Simulation summary

| crystal | space group | case | functional | remark | result |
|---|---|---|---|---|---|
| strontium lanthanum beryllium oxide (Sr₂LaBeO₅) | Pnma, no. 62 | - | r2SCAN+rVV10 | the magnetic order is undecided | highest magnetic moment on any atom 0.52 Bohr magnetons; spontaneous magnetization 0.10 T; energy of the lowest non-ferromagnetic order relative to the ferromagnetic state 1 meV per magnetic atom |
| tungsten osmium boride (W₂OsB₂) | Pnnm, no. 58 | compare: mixture | LDA | - | LDA equilibrium volume 10.88 Å³ per atom; E_f (LDA) -0.298 eV/atom |
| melilite-type Sr₂MgGe₂O₇ | - | - | HSE06 | - | V/N 15 Å³ per atom |
| Lu-Mn-Sn compound LuMn₆Sn₆ | P6/mmm, no. 191 | - | r2SCAN | - | shear modulus of elasticity 50 GPa; modulus of elasticity 119 GPa |
| SrAu₂SiSe₄ | C222₁, no. 20 | - | r2SCAN+rVV10 | - | net spin moment 0.0 μ_B/atom |
| zinc indium tin antimonide (ZnIn₂SnSb₄) | I-42m, no. 121 | - | r2SCAN+rVV10 | - | V/N 33 Å³ per atom |
| Sc₄P₃S | Cmmm, no. 65 | - | r2SCAN+rVV10 | - | V/N 18 Å³ per atom |
| La₂BC | C2/m, no. 12 | - | r2SCAN | - | calculated energy band gap 0.0 eV |
| calcium copper oxide (Ca₃Cu₂O₅) | Immm, no. 71 | - | r2SCAN+U | - | ρ 4.48 g/cm^3; energy relative to competing phases 6 meV per atom |
| magnesium aluminum selenide (Mg₂Al₂Se₅) | P-3m1, no. 164 | - | r2SCAN+rVV10 | - | V/N 23 Å³ per atom |
| yttrium germanide (Y₂Ge) | Cmcm, no. 63 | spin-orbit: if heavy | anisotropic Eliashberg theory in r2SCAN | - | anisotropic Migdal–Eliashberg critical temperature T_c (r²SCAN, SOC-corrected where applicable) 0.0 K |
| silver zinc gallium oxide (AgZn₂GaO₄) | I-42m, no. 121 | - | AMSET (on HSE06's bands) | - | electron mobility in the photodiode 204.9 cm² V⁻¹ s⁻¹; hole drift mobility in the photodiode 3.0 cm² V⁻¹ s⁻¹ |